Simulation summary

Compound  Symmetry  Case  Functional  Calculated smallest direct gap [eV]
AlBPSb  P3m1  pressure: 3 GPa  DFT-PBEsol  1.209